Computed values

- CuZnGa2 (Cmcm), -3% biaxial strain in the (010) plane: r2SCAN average DOS within approximately ±0.2 eV of the Fermi level 0.244 states/eV per atom, E$_{strain}$ 14.80 meV atom⁻¹, mean in-plane normal stress in the tension-positive convention -4.807 GPa
- tetragonal LaFeIrSn$_2$ (I$\bar{4}$m2, no. 119): MS-PBEl (remark: not the ground state) net magnetization 0.5 μB per atom
- rhombohedral Hf$_7$Rh$_6$ (R$\bar{3}$m, no. 166): SevenNet-0 (machine-learned potential) volume 18 Å³/atom
- monoclinic LuV$_2$O$_6$ (C2/m, no. 12): r2SCAN ΔE$_f$ -3.0 eV atom⁻¹